Calculated properties

Crystal, Symmetry, System, Theory, Remark, Result
YWB4, Pbam, "(100) surface, ending in B (out of YWB) over B, YW (out of YWB), B, B, B, B, YWB, B, B, YWB and B, from the bulk band edges", r²SCAN, -, CBM depth below vacuum 4.1 eV
Hg3CdBr8, R-3m, -, r²SCAN+rVV10, -, ΔE_hull 16 meV/atom; E_coh 1.94 eV per atom; ρ 6.39 g/cc; formation energy E_f calculated with spin–orbit coupling (SOC) -0.645 eV per atom
Y3Al5O12, Ia-3d, "V migration by the interstitial mechanism, garnet, charge +4, unpaired electrons: 1", HSE06, "In r2SCAN a form with the displaced host atom further from the guest, or the host further rearranged, lies up to 0.2 eV below the lowest compact form", 3D migration barrier 1.04 eV
CrTeSe, C2/m, -, r²SCAN+rVV10, -, V/N 24 Å³/atom
Zn0.633Cr0.367Te, F-43m, random solid solution, r²SCAN+rVV10, -, "mixing enthalpy 35.4 meV/atom; enthalpic interaction parameter 0.305 eV per shared site; net spin magnetization 0.73 μB/atom; ρ 5.43 g/cc; deviation from Vegard's law, (V − V_Vegard)/V_Vegard -0.1 %"
(1 0 3) La3Ta2N5Se2 surface, I4/mmm, "terminated by a half-occupied layer of La, with Se beneath, from the bulk band edges", HSE06, -, CBM depth below vacuum 4.2 eV
Ti3VN4, Cmmm, "(110) surface, ending in half a plane of TiV over 2 N", r²SCAN, -, surface energy 3.0 J m-2
tetragonal WSi2, -, dilute Ba impurity, r²SCAN, it replaces Si; with a chemical potential of -0.46 eV for the replaced atom, E_sol relative to the pure solute element 7.69 eV
(0 1 1) AgCoPO4 surface, P-1, "terminated by 2 O, with AgCoP beneath", r²SCAN+U, -, depth of empty surface states below the conduction band minimum 0.36 eV; average surface stress (f_xx + f_yy)/2 (positive in tension) 1.7 N/m
(10-11) BaGe3 surface, P63/mmc, "terminated by 2 Ge, with Ba beneath", r²SCAN, -, E_vac − E_F 3.6 eV
Rb2Hg2SnTe4, C2/m, "fluorine on the tellurium site, site 4i at 0.49 0 0.25, in the growth that favours it most", r²SCAN+rVV10 with HSE06 band edges, -, formation energy (E_F = E_g/2) 0.78 eV
(0 0 1) YPd2GeSi surface, I4mm, "Ge-terminated, with 2 Pd beneath", r²SCAN, -, E_vac − E_F 4.5 eV
MgO, -, "migration of the carbon interstitial, +4 charge state", RPA+ on HSE06's orbitals, this method missed its lab check, 3D migration barrier 2.67 eV
(0 1 0) K2SrCu(NO2)6 surface, Fmmm, "N-terminated, with K2O4 beneath, from the bulk band edges", r²SCAN, -, CBM depth below vacuum 4.2 eV
inverse Heusler Fe2CoGe, -, dilute S impurity, r²SCAN, it replaces Ge; with a chemical potential of -0.03 eV for the replaced atom, E_sol relative to the pure solute element 1.01 eV
(1 0 0) beta-MnO2 surface, P42/mnm, "O-terminated, with Mn beneath, from the bulk band edges", r²SCAN+U, -, E_vac − E_VBM 7.8 eV
CaSiP2, P41212, "(001) surface, ending in 2 P over Ca, from the bulk band edges", HSE06, -, E_vac − E_VBM 5.6 eV
Rb2NaAl6F21, C2, "F vacancy, site 4c at 0.14 0.72 0.12, in the growth that favours it most", r²SCAN with HSE06 band edges, "By its imaginary polar vibration the perfect crystal would distort at 0 K, and these numbers are for the undistorted form", defect formation energy of the +1 charge state for E_F at the valence band edge -5.45 eV; defect formation energy of the 0 charge state for E_F at the valence band edge 1.83 eV; defect formation energy of the -1 charge state for E_F at the valence band edge 10.22 eV
MgAl2Se4, R-3m, "missing magnesium atom, in the growth that favours it most", r²SCAN+rVV10 with HSE06 band edges, further charges may be stable, formation energy (E_F = E_g/2) 1.47 eV
(0 1 0) Ag2Pd(NO2)4 surface, P21/c, "Ag-terminated, with O (out of NO2), O, NO (out of NO2), N, O and Pd beneath, from the bulk band edges", r²SCAN, -, CBM depth below vacuum 3.0 eV
Ta3SIBr6, P3m1, -, r²SCAN+rVV10, -, formation energy -1.0 eV per atom
HgCd3Se4, P-43m, indium on the cadmium site, r²SCAN+rVV10 with HSE06 band edges, -, E(1+/0) - E_VBM 1.06 eV; donor ionization energy (1+/0) 0.01 eV
Ba2TiSnO6, Fm-3m, iron on the tin site, HSE06, further charges may be stable, E(3+/2+) - E_VBM 0.52 eV; E_CBM - E(3+/2+) 3.96 eV; E(2+/1+) - E_VBM 0.64 eV; E_CBM - E(2+/1+) 3.84 eV; E(1+/0) - E_VBM 0.75 eV; donor ionization energy (1+/0) 3.74 eV
SbO(PO4), C2/c, "(1 1 0) slab, O-terminated, with P beneath, from the bulk band edges", HSE06, -, E_vac − E_VBM 12.2 eV
monoclinic InVO4, C2/m, "(010) surface, ending in 2 O (out of 6 O) over In, half a plane of V, 4 O (out of 6 O) and In2V2O4", r²SCAN, -, average surface stress (f_xx + f_yy)/2 (positive in tension) 1.3 N/m
(1 0 1) Cu2InGaSe4 surface, I-4, "Cu-terminated, with Se and Cu beneath, from the bulk band edges", HSE06, -, E_vac − E_VBM 5.6 eV
MgGa2Se4, R-3m, -, r²SCAN+rVV10, -, single-layer strain on separation from the parent crystal 0.0 %; interlayer distance in the bulk crystal 12.86 Å; min. interlayer contact length 3.96 Å
GeO, Pca21, "Li on Ge's site, in the growth that favours it most", r²SCAN+rVV10 with HSE06 band edges, -, formation energy (E_F = E_g/2) -0.01 eV
monoclinic GaTe, -, "missing tellurium atom, site 4i at 0.34 0 0.32", r²SCAN+rVV10 with HSE06 band edges, -, no-phonon line energy for electron trapping by the defect in charge state 0 0.91 eV; Franck-Condon shift d_FC for capture of an electron by a center of charge 0 0.25 eV; mean phonon energy of the q → q − 1 electron-capture transition with q = 0 15 meV; lower bound on the Huang–Rhys factor S for electron capture in charge state 0 16.5; classical CC-diagram barrier to nonradiative electron trapping by a defect of charge 0 0.42 eV; emission maximum assuming radiative electron capture by a center of charge 0 0.65 eV
(10-11) Sr3CaIrO6 surface, R-3c, "Sr-terminated, with O beneath, from the bulk band edges", r²SCAN, -, CBM depth below vacuum 3.0 eV
(10-11) Rh2Al5 surface, P63/mmc, "terminated by a half-occupied layer of Al, with Al and 2 Rh beneath", r²SCAN, -, E_vac − E_F 4.4 eV
Sr5(BO3)3F, Pnma, "neutral missing oxygen atom, site 8d at 0.22 0.04 0.6, O-rich", r²SCAN, -, formation energy E_f 6.5 eV